DFT results

According to r²SCAN+rVV10, C4H8Cl3MoO2 (P-1) has a n(O 2p) per atom summed over filled states of 4.4, an occupied O 2p band centre relative to the VBM of -4.97 eV, a n(Cl 3p) per atom summed over filled states of 5.4 and an occupied Cl 3p band centre relative to the VBM of -2.82 eV. At the DFT-r2SCAN level, HfTi5C6 (C2/m) shows an imaginary part of the dielectric constant due to interband transitions at 0.5 eV of 32, an imaginary part of the dielectric constant due to interband transitions at 0.75 eV of 32, an imaginary part of the dielectric constant due to interband transitions at 1 eV of 26, an imaginary part of the dielectric constant due to interband transitions at 1.25 eV of 21, an imaginary part of the dielectric constant due to interband transitions at 1.5 eV of 18 and an imaginary part of the dielectric constant due to interband transitions at 2 eV of 17. According to DFT-r2SCAN, Zr5Re24 (I-43m) has an imaginary part of the dielectric constant due to interband transitions at 3 eV of 27 and an imaginary part of the dielectric constant due to interband transitions at 5 eV of 16. At the DFT-r2SCAN level, Ag6RuF12 (R-3) shows an elastic constant C11 of 67.5 GPa, an elastic constant C12 of 50.6 GPa, an elastic constant C13 of 37.4 GPa, an elastic constant C33 of 62.5 GPa, an elastic constant C44 of 6.4 GPa and an elastic constant C14 of 0.7 GPa. At the DFT-r2SCAN level, CuZnCr4Se8 (F-43m) shows a principal EFG component Vzz at the Cu site of 0.00 ×10²¹ V/m², a principal EFG component Vzz at the Zn site of 0.00 ×10²¹ V/m², a principal EFG component Vzz at the Cr site of -0.54 ×10²¹ V/m², an asymmetry parameter of the electric field gradient at Cr of 0.00, an absolute value of the nuclear quadrupole coupling constant of chromium of 1.97 MHz and a Cr NQR frequency ν_NQR (highest line) of 0.985 MHz. At the DFT-r2SCAN level, FeIr6Ga (P4/mmm) shows a ⟨ε2^inter⟩ (800–2500 nm) of 66. At the DFT-r2SCAN level, MnNi3 (Cmmm) shows a Bader partial charge averaged over Mn sites of 0.58 e and a Bader partial charge averaged over Ni sites of -0.19 e. According to DFT-r2SCAN, LaRh3PtB (P6/mmm) has a ⟨ε2^inter⟩ (800–2500 nm) of 38. According to DFT-r2SCAN, CoIr2Te6 (C2/m) has an elastic shear modulus of 50.3 GPa, a Young's modulus E of 125 GPa, a lateral contraction ratio ν of 0.24, a calculated density of 9.44 g cm⁻³, a B of 77.6 GPa and a universal elastic anisotropy index of 0.64. At the DFT-r2SCAN level, La2Ga2Al (C2/m) shows a Bader partial charge averaged over La sites of 1.23 e, a Bader partial charge averaged over Ga sites of -1.45 e and a Bader partial charge averaged over Al sites of 0.45 e. According to r²SCAN+U+rVV10, CuMnCl6 (C2/m) has a μ0M of 0.13 T. According to DFT-HSE06, La3N2Cl3 (Cmcm) has a calculated lowest direct bandgap of 2.72 eV and a calculated Eg (with SOC) of 2.25 eV. At the r²SCAN+U level, Eu2CuGe4O12 (P-1) shows a depth of the other spin channel's band edge below the valence band maximum of 0.45 eV and a fully spin-polarised energy range at the bottom of the conduction band of 1.88 eV. At the r²SCAN+rVV10 level, CuSbTe2 (Pna21) shows an E_f of 0.0 eV/atom. At the r²SCAN+rVV10 shifted to the HSE06 gap level, Pb4GeTeS4 (R3m) shows a zero-frequency electronic refractive index of 4.08, a high-frequency dielectric constant ε∞ of 16.7, a n at 589 nm of 5.36, a static electronic birefringence of 0.068, a birefringence value (Δn) at λ = 589 nm of 0.309 and a threshold energy for direct absorption of 1 per micrometer of 1.09 eV. According to r²SCAN+rVV10, Tl2BeBr4 (P21/m) has an elastic constant C44 of 7.4 GPa, an elastic constant C55 of 8.7 GPa, an elastic constant C66 of 2.6 GPa, an elastic constant C15 of -4.6 GPa, an elastic constant C25 of 0.1 GPa and an elastic constant C35 of 3.5 GPa. At the DFT-r2SCAN level, AgZn2BO4 (I-42m) shows an electron effective mass mn* (density of states) of 0.31 m_e, an effective density of states in the conduction band at room temperature of 4.3e+18 cm^-3, an energy of the next conduction band above the lowest one of 4.78 eV, a valence-band hole effective mass of 1.6 m_e, a density of states effective mass of holes of 5.1 m_e and a valence-band effective DOS at room temperature of 2.9e+20 cm^-3. According to DFT-r2SCAN, Y6ZnGe2S14 (P3) has a dE_g/dP of 42.0 meV/GPa, a calculated bandgap volume deformation potential αV of -2.58 eV, a calculated volume deformation potential of the minimum direct band gap of -2.57 eV and a B of 61.5 GPa. According to DFT-r2SCAN, BaGaH4I (C2/m) has a first-neighbor distance r(Ga–H) of 1.56 Å, a first-neighbor distance r(Ba–H) of 2.56 Å and a first-neighbor distance r(H–I) of 3.43 Å. According to r²SCAN + SOC, Mg2ZnSnF8 (Cmmm) has a VB spin splitting of 0.00 meV, a valence-band spin-splitting coefficient α of 0.00 eV Å, a conduction-band spin splitting of 0.00 meV and a conduction-band spin-splitting coefficient α of 0.00 eV Å. At the r²SCAN+rVV10 level, Rb3Pb2NpTe6 (C2/m) shows an average atomic basin volume of rubidium from Bader analysis of 30.3 Å^3, an average atomic basin volume of lead from Bader analysis of 27.5 Å^3, an average atomic basin volume of neptunium from Bader analysis of 22.4 Å^3 and an average atomic basin volume of tellurium from Bader analysis of 49.1 Å^3. According to DFT-r2SCAN, SrMgCuSn2 (I-4m2) (remark: metallic, and in good metals electrons carry most of the heat) has a Pugh ratio (K/G) of 1.78, a compressional wave velocity of 4.04 km s⁻¹, a shear sound velocity of 2.29 km s⁻¹, a mean sound velocity vm of 2.54 km s⁻¹, a T_Debye of 259 K and a minimal lattice thermal conductivity (k_min) of 0.56 W/(m K). According to r²SCAN+rVV10, the 119Sn Mössbauer spectrum of SnBr4·5H2O (C2/c) has a δIS (Sn, rel. to CaSnO3 or SnO2) of 0.73 mm/s, a tin quadrupole splitting Δ of 0.32 mm/s, a principal EFG component Vzz at the Sn site of -3.87 ×10²¹ V/m² and an asymmetry parameter of the electric field gradient at Sn of 0.23. According to DFT-r2SCAN, RbAg2VO4 (I-42m) has a mn* parallel to the (001) plane of 0.99 m_e and an effective electron mass in the c direction of 0.91 m_e. At the r²SCAN+rVV10 level, Rb2SiOSe2 (C2/m) shows a principal EFG component Vzz at the Si site of 2.94 ×10²¹ V/m², an asymmetry parameter of the electric field gradient at Si of 0.28, a principal EFG component Vzz at the O site of 6.49 ×10²¹ V/m², an asymmetry parameter of the electric field gradient at O of 0.87, an absolute value of the nuclear quadrupole coupling constant of oxygen of 4.02 MHz and an O NQR frequency ν_NQR (highest line) of 1.09 MHz. At the r²SCAN+rVV10 level, CsLiDy2S4 (Cmcm) shows an electron effective mass mn* (density of states) of 0.68 m_e, an effective density of states in the conduction band at room temperature of 1.4e+19 cm^-3, an energy of the next conduction band above the lowest one of 0.04 eV, a valence-band hole effective mass of 1.5 m_e, a density of states effective mass of holes of 3.1 m_e and a valence-band effective DOS at room temperature of 1.4e+20 cm^-3. According to DFT-r2SCAN, murashkoite (iron monophosphide) has a Bader partial charge averaged over Fe sites of 0.42 e and a Bader partial charge averaged over P sites of -0.42 e. According to DFT-r2SCAN, NbMnRuGe (F-43m) has an electronic DOS at the Fermi energy of 0.051 per eV per atom. At the DFT-r2SCAN level, Nb3CoC (Cmcm) shows a principal EFG component Vzz at the Co site of -6.46 ×10²¹ V/m², an asymmetry parameter of the electric field gradient at Co of 0.78, an absolute value of the nuclear quadrupole coupling constant of cobalt of 65.6 MHz, a Co NQR frequency ν_NQR (highest line) of 13.1 MHz, a principal EFG component Vzz at the C site of -0.10 ×10²¹ V/m² and an asymmetry parameter of the electric field gradient at C of 0.25. According to DFT-r2SCAN, SrCu3Hf4O12 (Im-3) has a hull distance of 52 meV per atom, an E_coh of 6.45 eV/atom, a calculated density of 8.42 g cm⁻³ and a spin-orbit-corrected formation energy per atom of -2.801 eV/atom. According to DFT-r2SCAN, NbWMo (I4mm) has a ρλ figure of merit along the worst transport axis of 11.6 ×10⁻¹⁶ Ω m². According to DFT-r2SCAN, K2BaCeF8 (I-4m2) has an energy of the next conduction band above the lowest one of 0.00 eV, a valence-band hole effective mass of 11 m_e, a density of states effective mass of holes of 12 m_e, a valence-band effective DOS at room temperature of 1e+21 cm^-3 and an E(VB) − E(VB−1) of 0.02 eV.